Simulation summary

Crystal  Symmetry  Theory  Result  experiment
β-tin Ge  I41/amd  r2SCAN  calculated density 6.491 g cm⁻³; average distance from each atom to its closest neighbor 2.659 Å; cell length a 5.128 Å; unit-cell edge length c 2.827 Å; average of the 6 shortest interatomic distances from the Ge site 2.715 Å  Ge (fcc, Fd-3m): density = 5.32 g/cm³ (293 K)
RhCo  Pm-3m  PBEsol  calculated density 10.77 g cm⁻³; average distance from each atom to its closest neighbor 2.530 Å; cell length a 2.922 Å; smallest separation between any rhodium atom and another atom 2.530 Å  -